DFT results

formula & space group & system & method & remark & result \\
\hline
La2PTe & R-3m & - & PBEsol & - & resistivity times mean free path, ρλ (mean over directions) 22.55 10⁻¹⁶ Ω m²; resistivity times mean free path, ρλ (in the basal plane) 19.05 10⁻¹⁶ Ω m²; resistivity times mean free path, ρλ (along c) 35.65 10⁻¹⁶ Ω m²; Poisson's ratio (Hill average) 0.270; longitudinal speed of sound in a polycrystal 4.413 km/s; transverse speed of sound in a polycrystal 2.477 km/s \\
SrCa$_2$Zn$_2$Ga$_2$ & No. 166 & - & AM05 & doubtful: it includes the strain energy of another functional's geometry & formation energy -0.34 eV/atom \\
Be$_2$SSe & No. 115 & at a pressure of 3 GPa & r2SCAN & - & change in volume -3.152 % \\
RbNa$_2$NbO$_4$ & No. 121 & - & PBEsol & - & static dielectric constant 6.8 \\
K$_2$LiAlH$_6$ & No. 225 & - & AFQMC & - & cohesive energy 2.474 eV/atom \\
monoclinic Mg8SeSTe6 & Pm & +1% [010] uniaxial strain & PET-MAD-S 1.6+D3(BJ) (machine-learned potential) & - & lowest optical phonon at the zone centre (negative if imaginary) 42.55 cm⁻¹ \\
Sc$_2$Ni$_2$Si & No. 71 & ε$_{biax}$ = -0.75% in the (001) plane & SevenNet-l3i5 (machine-learned potential) & - & lowest optical phonon at the zone centre (negative if imaginary) 128.2 cm⁻¹ \\
Bi$_3$S$_3$O$_2$ & No. 139 & ε$_{biax}$ = +2.4% in the (001) plane & r2SCAN+D3(BJ) & - & energy relative to the unstrained cell 14.29 meV/atom; mean in-plane stress, positive in tension 4.490 GPa \\
Mg$_2$PAt & No. 122 & - & HSE06 & - & theoretical smallest direct gap 2.404 eV \\
MgBeGe$_2$P$_4$ & No. 82 & ε$_{biax}$ = -3.6% in the (001) plane & PBEsol & without LO-TO splitting & highest zone-center phonon 584 cm-1 \\
Cd$_2$SSe & No. 122 & - & PBEsol & - & volume 26.5 Å³/atom \\
BaMgAu$_2$Zn & No. 119 & - & HSE06 & - & lowest optical phonon at the zone centre (negative if imaginary) 62.59 cm⁻¹ \\